- MgNi2Ga2 in P4/mbm: r2SCAN width of the hyperbolic region 0.00 eV, mean imaginary part of the interband dielectric function from 800 to 2500 nm 26
- CaAu6Sn in P-1: r2SCAN width of the hyperbolic region 0.00 eV, mean imaginary part of the interband dielectric function from 800 to 2500 nm 51
- hexagonal PtSr2 in P-62m, hexagonal: r2SCAN width of the hyperbolic region 0.00 eV, mean imaginary part of the interband dielectric function from 800 to 2500 nm 34
- monoclinic Sc6NS2 in P21/c, monoclinic: r2SCAN width of the hyperbolic region 0.00 eV, mean imaginary part of the interband dielectric function from 800 to 2500 nm 26
- orthorhombic SnGaAg4 in Imma, orthorhombic: r2SCAN width of the hyperbolic region 0.00 eV, mean imaginary part of the interband dielectric function from 800 to 2500 nm 50
- orthorhombic AgCaGe in Imm2, orthorhombic: r2SCAN width of the hyperbolic region 0.00 eV, mean imaginary part of the interband dielectric function from 800 to 2500 nm 9.9
- Ag2GaAl in R3m: r2SCAN width of the hyperbolic region 0.00 eV, mean imaginary part of the interband dielectric function from 800 to 2500 nm 47
- orthorhombic Sn8IrCa4 in Pmm2, orthorhombic: r2SCAN width of the hyperbolic region 0.00 eV, mean imaginary part of the interband dielectric function from 800 to 2500 nm 54
- orthorhombic AlAg3Ba4 in Pmm2, orthorhombic: r2SCAN width of the hyperbolic region 0.00 eV, mean imaginary part of the interband dielectric function from 800 to 2500 nm 28
- Mg5Ga4 in C2/m: r2SCAN width of the hyperbolic region 0.00 eV, mean imaginary part of the interband dielectric function from 800 to 2500 nm 41
- orthorhombic SnHgRbTe3 in Cmcm, orthorhombic: r2SCAN+rVV10 width of the hyperbolic region 0.11 eV, mean imaginary part of the interband dielectric function from 800 to 2500 nm 3.9
- Ba2MgAg3Zn4 in P-4m2: r2SCAN width of the hyperbolic region 0.00 eV, mean imaginary part of the interband dielectric function from 800 to 2500 nm 43
- tetragonal Bi4Pt3RhSr2 in P-4m2, tetragonal: r2SCAN+rVV10 width of the hyperbolic region 0.00 eV, mean imaginary part of the interband dielectric function from 800 to 2500 nm 28
- Sr2Pt2Sn in C2/c: r2SCAN width of the hyperbolic region 0.00 eV, mean imaginary part of the interband dielectric function from 800 to 2500 nm 23
- La2Ag6In in P-3m1: r2SCAN width of the hyperbolic region 0.00 eV, mean imaginary part of the interband dielectric function from 800 to 2500 nm 41
- hexagonal InAg3Mg5 in P63/mcm, hexagonal: r2SCAN width of the hyperbolic region 0.00 eV, mean imaginary part of the interband dielectric function from 800 to 2500 nm 58
- tetragonal Al8IrLa2 in P4/mmm, tetragonal: r2SCAN width of the hyperbolic region 0.00 eV, mean imaginary part of the interband dielectric function from 800 to 2500 nm 27
- Sr5PdAu2 in I4/mcm: r2SCAN width of the hyperbolic region 0.00 eV, mean imaginary part of the interband dielectric function from 800 to 2500 nm 35
- Ca4CuZn in P4/mmm: r2SCAN width of the hyperbolic region 0.00 eV, mean imaginary part of the interband dielectric function from 800 to 2500 nm 19
- MgNiSn3 in Cmmm: r2SCAN width of the hyperbolic region 0.00 eV, mean imaginary part of the interband dielectric function from 800 to 2500 nm 40
- tetragonal Ga2InIr5Y2 in P4/mbm, tetragonal: r2SCAN width of the hyperbolic region 0.00 eV, mean imaginary part of the interband dielectric function from 800 to 2500 nm 38
- Ti2FeNi9 in P4/mmm: r2SCAN width of the hyperbolic region 0.00 eV, mean imaginary part of the interband dielectric function from 800 to 2500 nm 46
- monoclinic PdNi4Se8 in C2/m, monoclinic: r2SCAN width of the hyperbolic region 0.00 eV, mean imaginary part of the interband dielectric function from 800 to 2500 nm 39
- orthorhombic AuLa3N in Cmcm, orthorhombic: r2SCAN+rVV10 width of the hyperbolic region 0.00 eV, mean imaginary part of the interband dielectric function from 800 to 2500 nm 31
- rhombohedral Sn3LiI8 in R-3m, rhombohedral: r2SCAN+rVV10 width of the hyperbolic region 0.00 eV, mean imaginary part of the interband dielectric function from 800 to 2500 nm 0.62
- trigonal Pd3Li2Ge in P-3m1, trigonal: r2SCAN width of the hyperbolic region 0.00 eV, mean imaginary part of the interband dielectric function from 800 to 2500 nm 37
- rhombohedral Mg15Ca2Ba2 in R-3m, rhombohedral: r2SCAN width of the hyperbolic region 0.00 eV, mean imaginary part of the interband dielectric function from 800 to 2500 nm 52
- monoclinic Pd2RuLa4 in C2/m, monoclinic: r2SCAN width of the hyperbolic region 0.00 eV, mean imaginary part of the interband dielectric function from 800 to 2500 nm 36
- monoclinic Ag2Mg3Sr in C2/m, monoclinic: r2SCAN width of the hyperbolic region 0.00 eV, mean imaginary part of the interband dielectric function from 800 to 2500 nm 46
- ScAg8 in I4/mmm: r2SCAN width of the hyperbolic region 0.00 eV, mean imaginary part of the interband dielectric function from 800 to 2500 nm 39
- rhombohedral AgPd2Mg4 in R-3m, rhombohedral: r2SCAN width of the hyperbolic region 0.00 eV, mean imaginary part of the interband dielectric function from 800 to 2500 nm 43
- tetragonal ZnNb3Ta4 in P4/mmm, tetragonal: r2SCAN width of the hyperbolic region 0.00 eV, mean imaginary part of the interband dielectric function from 800 to 2500 nm 45